First-principles data

We ran r2SCAN on Rh₅Ir₃O₁₂ in R3, no. 146 and found that its calculated energy gap is 0.80 eV. When a Bi₂PTe₃IBr₂(001) slab in Cm, no. 8 is calculated with r2SCAN+rVV10, the surface energy γ is 0.15 J m⁻². When PbPtO4 in Pnma (temperature: 300) is calculated with Boltzmann equation in PET-MAD, on a structure that the potential relaxed and DFT didn't, the relative coherence contribution to the lattice thermal conductivity at 300 K (BTE, machine-learned potential) is 1.00 %, the τ_4ph⁻¹/τ_tot⁻¹ for heat-carrying phonons at T = 300 K (machine-learned potential, Boltzmann equation) is 6.0 %, the Λ at κ_cum/κL = 0.5 (MLP-based phonon BTE, 300 K) is 56.1 nm, the κph(300 K) along a from Boltzmann transport with a machine-learned force field is 9.36 W/m-K, the lattice contribution to the thermal conductivity along b at 300 K (Boltzmann transport, ML interatomic potential) is 34.98 W/m-K and the c-axis lattice thermal conductivity at 300 K from the Boltzmann transport equation with a machine-learned potential is 4.37 W/m-K. We ran r2SCAN on Li₄MgGa₂ in R3̄m, no. 166 and found that its theoretical density is 2.66 g cm⁻³, its cohesive energy per atom is 2.17 eV/atom and its Fermi-level density of states is 0.295 per eV per atom. We ran r2SCAN+rVV10 on GaSnBi in R3m and found that its ΔHf is 0.12 eV/atom. When TiTaIrPtSi₂ in Pmm2, no. 25 is calculated with PBEsol, the atomic volume is 16.9 Å3/atom. When WO₃ in P6, no. 168 is calculated with r2SCAN+U, the theoretical density is 6.76 g cm⁻³ and the formation energy with respect to competing phases is 9 meV/atom. As measured, WO3 (P21/c) has a density of 7.16 g/cm³. We ran r2SCAN+rVV10 on RaPtH3 in I4/mmm and found that its calculated direct gap Eg^dir is 1.24 eV. When Ru₂VSi in P4/mmm, no. 123 is calculated with r2SCAN, the calculated energy gap is 0.00 eV. We ran r2SCAN on MnGe₅Te₆Se in R3m, no. 160 and found that its atomic volume is 27.3 Å3/atom. When InO in Pbca, no. 61 is calculated with r2SCAN, the atomic volume is 19.5 Å3/atom. We ran HSE06+D3 on K2MgSn in P63/mmc and found that its calculated energy gap is 0.34 eV. When CdGa₁₈P₁₈S in R3, no. 146 is calculated with r2SCANh, the low-frequency dielectric constant is 11.0. We ran r2SCAN+U on RhVO₄ in Cmcm, no. 63 (temperature: 300, grain: 50) and found that its phonon thermal conductivity κph in the direction where it is highest, from the Boltzmann equation with r2SCAN+U at 300 K is 43.19 W/m-K, its orientation-averaged κph at 300 K with all elements monoisotopic (Boltzmann transport, r2SCAN with a Hubbard U correction) is 34.17 W/m-K, its Γ_4ph/Γ_total of heat-carrying phonons at 300 K (r2SCAN+U, BTE) is 3.5 %, its r2SCAN+U BTE phonon MFP at 50% thermal conductivity accumulation at 300 K is 137.7 nm, its BTE-calculated LTC along the a axis at 300 K using r2SCAN+U is 30.11 W/m-K and its b-axis κL at 300 K from the phonon BTE with r2SCAN+U is 29.12 W/m-K. When PaNi₃ in P6₃/mmc, no. 194 is calculated with r2SCAN, the modulus of elasticity in shear is 52 GPa and the E-modulus is 142 GPa. We ran r2SCAN on Fe₅AlS₈ in R3̄m, no. 166 and found that its modulus of elasticity in shear is 41 GPa and its E-modulus is 106 GPa.